Computed values

compound  space group  case  method  remark  result
Ac3Cu2Si4  C2/m  -  DFT (r2SCAN)  -  shear modulus 56 GPa; Young's modulus 137 GPa
orthorhombic Ti$_{4}$SiN$_{2}$  Cmcm  -  DFT (r2SCAN)  -  formation energy -1.44 eV per atom
ZrSnTe4  Cmc21  -  AMSET without the carriers' screening of phonons (r2SCAN's bands fitted to HSE06's, with spin-orbit coupling)  -  mobility of electrons at 900 K by AMSET 16 cm²/(V s); peak power factor with electrons at 900 K by AMSET 13.0 μW/(cm K²); Seebeck coefficient with 10¹⁹ electrons per cm³ at 900 K by AMSET -397 μV/K; peak figure of merit with electrons at 900 K for an assumed lattice 0.87; mobility of electrons at 900 K by AMSET along the second-best axis 10 cm²/(V s); rate at which polar phonons scatter electrons in the pure crystal at 900 K 120.9 per ps
MnNi6As  P4/mmm  (101) surface  r2SCAN+rVV10  -  work function 4.44 eV
hexagonal CrIr$_{3}$  P$\bar{6}$m2  -  Meep, on r2SCAN  -  contrast of the mask's dense lines 92.2 %; mask's difference in best focus between two pitches 13.1 nm
AlGe2Sb  I-42d  -  r2SCAN+rVV10  -  density 4.67 g/cm³; energy above competing phases 149 meV/atom; cohesive energy 3.64 eV/atom
orthorhombic TbCr$_{6}$Ge$_{6}$  Amm2  -  DFT (r2SCAN)  -  formation energy -0.19 eV per atom
monoclinic NaNb$_{5}$Se$_{8}$  C2/m  -  DFT (r2SCAN)  -  root-mean-square Fermi velocity 2.75 10⁵ m/s; plasma frequency along a 0.93 eV; plasma frequency along b 2.56 eV; plasma frequency along c 1.00 eV
monoclinic Cu$_{2}$CdIn$_{2}$Se$_{5}$  Cm  -  hybrid DFT (HSE06)  -  lattice thermal conductivity along a at 300 K by the Boltzmann equation in HSE06 4.29 W/(m K); lattice thermal conductivity along b at 300 K by the Boltzmann equation in HSE06 5.05 W/(m K); lattice thermal conductivity along c at 300 K by the Boltzmann equation in HSE06 4.31 W/(m K); free path beyond which half of the heat is carried at 300 K by the Boltzmann equation in HSE06 192.2 nm; mean lattice thermal conductivity with one isotope of each element at 300 K by the Boltzmann equation in HSE06 4.57 W/(m K); share of the heat-carrying phonons' scattering that is by four-phonon collisions at 300 K by the Boltzmann equation in HSE06 19.5 %
tetragonal ZrGeTe  P4/nmm  -  DFT (PBEsol)  -  phonon-limited resistivity at 300 K along the best direction 24.95 μΩ cm; ratio of the highest to the lowest resistivity by direction 4.52; phonon-limited resistivity at 77 K by Ziman's formula 4.95 μΩ cm; rise of the phonon-limited resistivity with temperature at 300 K 0.364 % per K; Drude lifetime of the electrons at 300 K 18.9 fs; plasma energy in PBEsol 2.77 eV
tetragonal ZnIn$_{2}$SnP$_{4}$  I$\bar{4}$  -  DD-RSH-CAM with spin-orbit coupling  -  calculated band gap 1.48 eV
cubic Sc$_{3}$NbO  Pm$\bar{3}$m  (310) surface  DFT (r2SCAN)  -  surface energy 1.52 J/m²
monoclinic As$_{2}$TeSe$_{2}$  C2/m  (401) surface  r2SCAN+rVV10  -  surface energy 0.22 J/m²
AgCdGaTe3  Cm  (112) surface  DFT (r2SCAN)  -  surface energy 0.28 J/m²
monoclinic CdCoP$_{2}$O$_{7}$  C2  -  r2SCAN+U  -  calculated band gap 3.81 eV
rhombohedral PdTiF$_{6}$  R$\bar{3}$  -  DFT (r2SCAN)  -  calculated band gap 2.32 eV
rhombohedral CaGa$_{2}$S$_{4}$ (calcium thiogallate)  R$\bar{3}$m  -  r2SCAN+rVV10  -  density 3.27 g/cm³; energy above competing phases 109 meV/atom; cohesive energy 4.16 eV/atom
tetragonal Ba$_{3}$LaAu$_{4}$  P4/mmm  (214) surface  DFT (r2SCAN)  -  surface energy 0.58 J/m²
rhombohedral BaPb$_{2}$Bi$_{2}$  R$\bar{3}$m  -  r2SCAN+rVV10  -  density 8.52 g/cm³; energy above competing phases -1 meV/atom; cohesive energy 3.20 eV/atom; states at Fermi level 0.04 per eV per atom
tetragonal Sc$_{2}$InAl  P4/mmm  -  DFT (r2SCAN)  -  shear modulus 43 GPa; Young's modulus 109 GPa
monoclinic NaTc$_{3}$As$_{2}$  C2/m  -  DFT (r2SCAN)  -  magnetic moment 0.00 μB per atom
rhombohedral Mg$_{4}$Se$_{3}$S  R3m  -  DD-r2SCANH with spin-orbit coupling  -  excess of the least direct gap over the band gap by DD-r2SCANH 0.00 eV
monoclinic Ag$_{2}$HgGeS$_{4}$  Pc  -  DFT (r2SCAN)  -  formation energy -0.30 eV per atom
tetragonal Cu$_{5}$Ag$_{2}$  I4/mmm  -  Meep, on r2SCAN  -  wire-grid extinction ratio at 248 nm 18.5 dB; wire-grid transmittance at 248 nm 42 %
rhombohedral CaMn$_{2}$SnO$_{6}$  R3  -  r2SCAN+U  -  volume 11.6 Å³ per atom
hexagonal V$_{4}$SiN$_{3}$  P6$_{3}$/mmc  -  DFT (PBEsol)  -  formation energy -1.03 eV per atom
tetragonal Li$_{2}$HgTl  P4/mmm  (210) surface  r2SCAN+rVV10  -  work function 3.64 eV
orthorhombic Ag$_{2}$ICl$_{2}$  Immm  -  DFT (r2SCAN)  -  volume 27.3 Å³ per atom
trigonal CaAs$_{2}$O$_{6}$  P$\bar{3}$1m  -  DFT (r2SCAN)  without LO-TO splitting  highest zone-center phonon 754 cm⁻¹
Sc2NiPt  Fm-3m  spin-orbit: if heavy  the Boltzmann equation for a metal (on r2SCAN's electron-phonon coupling, with PBEsol's spin-orbit correction)  -  phonon-limited resistivity at 300 K 17.40 μΩ cm; phonon-limited resistivity at 300 K along the best direction in r2SCAN, with any correction for spin-orbit coupling 17.40 μΩ cm; ratio of the highest to the lowest resistivity by direction in r2SCAN, with any correction for spin-orbit coupling 1.00; mean free path of electrons at 300 K in r2SCAN, with any correction for spin-orbit coupling 5.8 nm; Drude lifetime of the electrons at 300 K in r2SCAN, with any correction for spin-orbit coupling 9.0 fs; resistivity at 300 K of a square wire 8 nm wide in r2SCAN, with any correction for spin-orbit coupling 24.4 μΩ cm
cubic NiP2  Pa-3  -  DFT (r2SCAN)  -  magnetic moment 0.00 μB per atom
TlBi25O39  P1  -  r2SCAN+rVV10  -  largest acousto-optic figure of merit for longitudinal sound 14.21 10⁻¹⁵ s³/kg; largest Brillouin figure n⁷p²/ρv 358 10⁻⁹ m² s/kg; change of the mean refractive index with pressure 16.27 10⁻³ per GPa; largest stress-optic coefficient 2.50 per TPa